{"formula": "silicon carbide (SiC)", "sg": "P63mc", "case": "N dopant on the Si sublattice at the C core of the 90° Shockley partial on the basal plane, 4H polytype, Burgers vector 1/3⟨1-100⟩, line along ⟨11-20⟩, glide plane (0001), core structure: glide set, with the single-period reconstruction, one defect per 12.3 Å of line", "xc": "dielectric-dependent r2SCAN hybrid on r2SCAN geometries", "remark": "the same calculation in r2SCAN missed its lab check in Si", "binding energy to the dislocation in charge state +1 (positive = attractive) [eV]": 2.35}
{"formula": "aluminum arsenide (AlAs)", "sg": "F-43m", "case": "manganese on the aluminum sublattice at the Al core of an undissociated 60° perfect dislocation, Burgers vector 1/2⟨110⟩, line along ⟨110⟩, glide plane (111), core structure: glide set, with a 5/7 ring and a single period, one defect per 16.1 Å of line", "xc": "DFT (r2SCAN)", "remark": "this method missed its lab check in Si; includes the potential of a charged line, which depends on the cell", "dislocation binding energy for a Fermi level 0.4 eV above the valence band maximum, positive if attractive [eV]": 1.23, "dislocation binding energy for a Fermi level 1.21 eV above the valence band maximum, positive if attractive [eV]": 0.60}